DFT results

Crystal & Space group & Case & Functional & Result \\
\hline
intermetallic Fe5Co2Ni & I4/mmm, No. 139 & biaxial ε∥ = +1%, (001) plane & PBEsol & calculated band-gap energy 0.00 eV \\
intermetallic MgZrZn & P4/nmm, No. 129 & - & PBEsol & lowest ω_opt(Γ) (< 0 if imaginary) 70.15 cm⁻¹ \\